First-principles data

Compound	Space group	Case	Theory	Remark	Result
chalcopyrite MgSiAs2	-	temperature: 300, mass of: Mg, mass: 63.5	Boltzmann equation in r2SCAN, with Mg's mass set to 63.5	-	κl,avg (300 K, BTE, r2SCAN, mass of one element modified) 13.37 W/mK; lattice thermal conductivity along the most conductive direction at 300 K (BTE, r2SCAN, atomic mass of one element changed) 13.77 W/mK; minimum over directions of the lattice thermal conductivity κl at 300 K from r2SCAN Boltzmann transport with mass substitution on one element 12.57 W/mK; κL,max/κL,min at 300 K (r²SCAN, BTE, mass of one element modified) 1.10; mean phonon thermal conductivity of the isotopically pure crystal at 300 K from the Boltzmann transport equation in r2SCAN, with the mass of one element altered 13.74 W/mK; mean fractional linewidth ⟨Γ/ω⟩ at T = 300 K from the phonon BTE (r2SCAN, one element assigned a different mass) 0.63 %
TlSe-type TlInS2	I4/mcm	temperature: 300, grain: 20, mass of: In, mass: 300.0	Boltzmann equation in r2SCAN+rVV10, with In's mass set to 300	-	κl,avg (300 K, BTE, r2SCAN, mass of one element modified) 0.81 W/mK; lattice thermal conductivity along the most conductive direction at 300 K (BTE, r2SCAN, atomic mass of one element changed) 1.57 W/mK; minimum over directions of the lattice thermal conductivity κl at 300 K from r2SCAN Boltzmann transport with mass substitution on one element 0.42 W/mK; κL,max/κL,min at 300 K (r²SCAN, BTE, mass of one element modified) 3.74; mean phonon thermal conductivity of the isotopically pure crystal at 300 K from the Boltzmann transport equation in r2SCAN, with the mass of one element altered 0.81 W/mK; mean fractional linewidth ⟨Γ/ω⟩ at T = 300 K from the phonon BTE (r2SCAN, one element assigned a different mass) 6.74 %
hexagonal YInO3	P63cm, No. 185	temperature: 300, mass of: In, mass: 69.7	Boltzmann equation in r2SCAN, with In's mass set to 69.7	-	κl,avg (300 K, BTE, r2SCAN, mass of one element modified) 12.58 W/mK; lattice thermal conductivity along the most conductive direction at 300 K (BTE, r2SCAN, atomic mass of one element changed) 13.76 W/mK; minimum over directions of the lattice thermal conductivity κl at 300 K from r2SCAN Boltzmann transport with mass substitution on one element 11.99 W/mK; κL,max/κL,min at 300 K (r²SCAN, BTE, mass of one element modified) 1.15; mean phonon thermal conductivity of the isotopically pure crystal at 300 K from the Boltzmann transport equation in r2SCAN, with the mass of one element altered 12.68 W/mK; mean fractional linewidth ⟨Γ/ω⟩ at T = 300 K from the phonon BTE (r2SCAN, one element assigned a different mass) 1.68 %
Sc2GeTe4	C2/m, No. 12	temperature: 300, grain: 50, mass of: Ge, mass: 118.7	Boltzmann equation in r2SCAN, with Ge's mass set to 118.7	-	κl,avg (300 K, BTE, r2SCAN, mass of one element modified) 0.81 W/mK; lattice thermal conductivity along the most conductive direction at 300 K (BTE, r2SCAN, atomic mass of one element changed) 1.10 W/mK; minimum over directions of the lattice thermal conductivity κl at 300 K from r2SCAN Boltzmann transport with mass substitution on one element 0.54 W/mK; κL,max/κL,min at 300 K (r²SCAN, BTE, mass of one element modified) 2.04; mean phonon thermal conductivity of the isotopically pure crystal at 300 K from the Boltzmann transport equation in r2SCAN, with the mass of one element altered 0.81 W/mK; mean fractional linewidth ⟨Γ/ω⟩ at T = 300 K from the phonon BTE (r2SCAN, one element assigned a different mass) 7.84 %
CsY(SeO3)2	Pa-3	temperature: 300, mass of: Cs, mass: 39.1	Boltzmann equation in r2SCAN, with Cs's mass set to 39.1	-	κl,avg (300 K, BTE, r2SCAN, mass of one element modified) 1.01 W/mK; lattice thermal conductivity along the most conductive direction at 300 K (BTE, r2SCAN, atomic mass of one element changed) 1.01 W/mK; minimum over directions of the lattice thermal conductivity κl at 300 K from r2SCAN Boltzmann transport with mass substitution on one element 1.01 W/mK; κL,max/κL,min at 300 K (r²SCAN, BTE, mass of one element modified) 1.00; mean phonon thermal conductivity of the isotopically pure crystal at 300 K from the Boltzmann transport equation in r2SCAN, with the mass of one element altered 1.02 W/mK; mean fractional linewidth ⟨Γ/ω⟩ at T = 300 K from the phonon BTE (r2SCAN, one element assigned a different mass) 4.35 %
MnIrO4	I41md, No. 109	temperature: 300, mass of: Ir, mass: 55.0	Boltzmann equation in r2SCAN, with Ir's mass set to 55	without scattering by spins	κl,avg (300 K, BTE, r2SCAN, mass of one element modified) 51.81 W/mK; lattice thermal conductivity along the most conductive direction at 300 K (BTE, r2SCAN, atomic mass of one element changed) 65.50 W/mK; minimum over directions of the lattice thermal conductivity κl at 300 K from r2SCAN Boltzmann transport with mass substitution on one element 44.97 W/mK; κL,max/κL,min at 300 K (r²SCAN, BTE, mass of one element modified) 1.46; mean phonon thermal conductivity of the isotopically pure crystal at 300 K from the Boltzmann transport equation in r2SCAN, with the mass of one element altered 51.92 W/mK; BTE-calculated LTC along the a axis at 300 K using r2SCAN with one element assigned a different mass 44.97 W/mK
ordered Ga0.2Al0.8Sb	I-4, No. 82	temperature: 300, mass of: Ga, mass: 27.0	Boltzmann equation in r2SCAN+rVV10, with Ga's mass set to 27	-	κl,avg (300 K, BTE, r2SCAN, mass of one element modified) 47.85 W/mK; lattice thermal conductivity along the most conductive direction at 300 K (BTE, r2SCAN, atomic mass of one element changed) 48.57 W/mK; minimum over directions of the lattice thermal conductivity κl at 300 K from r2SCAN Boltzmann transport with mass substitution on one element 46.40 W/mK; κL,max/κL,min at 300 K (r²SCAN, BTE, mass of one element modified) 1.05; mean phonon thermal conductivity of the isotopically pure crystal at 300 K from the Boltzmann transport equation in r2SCAN, with the mass of one element altered 49.26 W/mK; mean fractional linewidth ⟨Γ/ω⟩ at T = 300 K from the phonon BTE (r2SCAN, one element assigned a different mass) 0.20 %
K3AuSn4	Pmmn, No. 59	temperature: 300, mass of: K, mass: 85.5	Boltzmann equation in r2SCAN+rVV10, with K's mass set to 85.5	-	κl,avg (300 K, BTE, r2SCAN, mass of one element modified) 0.50 W/mK; lattice thermal conductivity along the most conductive direction at 300 K (BTE, r2SCAN, atomic mass of one element changed) 0.78 W/mK; minimum over directions of the lattice thermal conductivity κl at 300 K from r2SCAN Boltzmann transport with mass substitution on one element 0.34 W/mK; κL,max/κL,min at 300 K (r²SCAN, BTE, mass of one element modified) 2.32; mean phonon thermal conductivity of the isotopically pure crystal at 300 K from the Boltzmann transport equation in r2SCAN, with the mass of one element altered 0.50 W/mK; mean fractional linewidth ⟨Γ/ω⟩ at T = 300 K from the phonon BTE (r2SCAN, one element assigned a different mass) 5.14 %